[HISS] Si_Ga near the SiO2/GaN polar-face interfaces, 3.3 Å into the GaN from interface 1, the Ga face, (0001), of GaN against SiO2, at a site bonded to 4 N (remark: one site in one model; shallow levels aren't counted): charge state with minimum formation energy at the GaN VBM = 1 e, most stable defect charge when the Fermi energy is at the bottom of the GaN conduction band = 0.00 e
[r2SCAN] an N vacancy with added 2 H near the interface of Al2SiO5 on GaN(0001), 1.5 Å into the GaN from interface 1, the Ga face, (0001), of GaN against Al2SiO5 (remark: one site in one model; shallow levels aren't counted; the passivant doesn't stay bonded at the defect; the defect moves or rebonds away from this site; includes a wider rearrangement of the stack; its depth differs with its charge): charge state with minimum formation energy at the GaN VBM = 5 e, most stable defect charge when the Fermi energy is at the bottom of the GaN conduction band = 1 e
[TASK] Si2=N• dangling bond near the Si3N4/polar GaN interfaces, 2.7 Å into the amorphous Si3N4 from interface 1, the Ga face, (0001), of GaN against Si3N4 (remark: one site in one model; shallow levels aren't counted; the carrier is trapped on other atoms nearby): charge state with minimum formation energy at the GaN VBM = 1 e, most stable defect charge when the Fermi energy is at the bottom of the GaN conduction band = -1 e